Simulation summary

Task: estimate the PBE+U result for Cr₃TaO₈ in Pc, #7.
Answer: unit cell dimension a 4.456 Å, unit-cell edge length b 5.831 Å, cell parameter along the c axis 9.998 Å and β angle of the conventional unit cell 90.20 degrees

Task: estimate the DFT-r2SCAN result for Ge3Sn in P-4m2.
Answer: unit cell dimension a 4.171 Å, cell parameter along the c axis 5.928 Å, crystal density 5.420 g/cm^3 and mean NN distance 2.530 Å

Q: What does DFT-PBEsol give for Ta₂O₅ (ditantalum pentoxide) in Cmmm, #65?
A: The unit cell dimension a is 3.849 Å, the unit-cell edge length b is 13.01 Å, the cell parameter along the c axis is 3.868 Å, the crystal density is 7.575 g/cm^3 and the mean NN distance is 1.937 Å.
Experimentally, Ta2O5 (rhombic) has a density of 8.2 g/cm³.

Task: estimate the DFT-PBE result for FeTaB₃ in Cmcm, #63.
Answer: unit cell dimension a 3.226 Å, unit-cell edge length b 17.88 Å and cell parameter along the c axis 3.038 Å

Q: What does PBE+D3(BJ) give for HfZrSe2Te2 in Pm (-1.6% uniaxial strain along [001])?
A: The unit cell dimension a is 6.378 Å, the unit-cell edge length b is 3.811 Å, the cell parameter along the c axis is 6.473 Å, the crystal density is 7.208 g/cm^3, the mean NN distance is 2.727 Å and the distance from hafnium to the closest atom in its first coordination shell is 2.639 Å.

Task: estimate the DFT-PBEsol result for TiAgSc₂N₄ in P6̄m2, #187 (biaxially strained by -0.5% in the (0001) plane).
Answer: unit cell dimension a 3.559 Å, cell parameter along the c axis 9.225 Å, crystal density 4.949 g/cm^3, mean NN distance 2.039 Å, distance from silver to the closest atom in its first coordination shell 2.055 Å and largest Ag–ligand distance in the first coordination shell 2.055 Å

Q: What does DFT-PBE give for SnCu₂Ag in Fm3̄m, #225?
A: The unit cell dimension a is 6.384 Å, the crystal density is 9.030 g/cm^3, the mean NN distance is 2.764 Å, the distance from tin to the closest atom in its first coordination shell is 2.764 Å and the largest Sn–ligand distance in the first coordination shell is 2.764 Å.

Q: What does DFT-PBE give for Ni₃PtGe₂Si₂ in Pm, #6?
A: The unit cell dimension a is 5.426 Å, the unit-cell edge length b is 3.470 Å, the cell parameter along the c axis is 5.861 Å, the crystal density is 8.616 g/cm^3, the mean NN distance is 2.353 Å and the β angle of the conventional unit cell is 90.40 degrees.

Q: What does DFT-PBEsol give for Ir7Ni in C2/m (+1.2% biaxial strain in the (100) plane)?
A: The unit cell dimension a is 9.275 Å, the unit-cell edge length b is 5.440 Å, the cell parameter along the c axis is 4.701 Å, the crystal density is 20.90 g/cm^3, the mean NN distance is 2.681 Å and the distance from iridium to the closest atom in its first coordination shell is 2.677 Å.

Task: estimate the DFT-PBE result for Mo₃VN₄ in P3̄m1, #164.
Answer: unit cell dimension a 2.841 Å, cell parameter along the c axis 11.17 Å, crystal density 8.401 g/cm^3 and mean NN distance 2.142 Å

Q: What does DFT-PBEsol give for NbGaCGe in P3m1, #156 (pressure: 1.5 GPa) (remark: doubtful)?
A: The unit cell dimension a is 3.162 Å and the cell parameter along the c axis is 14.72 Å.

Task: estimate the DFT-PBE result for MnCo7 in P4/mmm.
Answer: unit cell dimension a 5.690 Å, cell parameter along the c axis 2.790 Å, crystal density 8.593 g/cm^3, mean NN distance 2.443 Å, distance from cobalt to the closest atom in its first coordination shell 2.438 Å and largest Co–ligand distance in the first coordination shell 2.458 Å

Q: What does rev-vdW-DF2 give for AlB₂N₃ in Cmcm, #63 (pressure: 8 GPa)?
A: The unit cell dimension a is 2.652 Å, the unit-cell edge length b is 14.30 Å, the cell parameter along the c axis is 5.770 Å, the crystal density is 2.751 g/cm^3, the mean NN distance is 1.479 Å and the distance from aluminum to the closest atom in its first coordination shell is 1.712 Å.

Task: estimate the DFT-PBEsol result for ordered NbAs₀.₅P₀.₅ in Imm2, #44 (+0.75% [001] uniaxial strain).
Answer: unit cell dimension a 3.350 Å, unit-cell edge length b 3.394 Å, cell parameter along the c axis 11.53 Å, crystal density 7.389 g/cm^3, mean NN distance 2.543 Å and distance from arsenic to the closest atom in its first coordination shell 2.588 Å

Task: estimate the DFT-r2SCAN result for Hf₈C₃N₃ in C2/m, #12.
Answer: unit cell dimension a 10.26 Å, unit-cell edge length b 4.560 Å, cell parameter along the c axis 9.102 Å, crystal density 13.10 g/cm^3, mean NN distance 2.234 Å and β angle of the conventional unit cell 116.3 degrees

Task: estimate the DFT-PBEsol result for ordered SnS₀.₂Se₀.₈ in R3̄m, #166 (biaxially strained by -0.5% in the (0001) plane).
Answer: unit cell dimension a 4.157 Å, cell parameter along the c axis 51.40 Å, crystal density 6.097 g/cm^3, mean NN distance 2.941 Å, distance from tin to the closest atom in its first coordination shell 2.884 Å and largest Sn–ligand distance in the first coordination shell 2.967 Å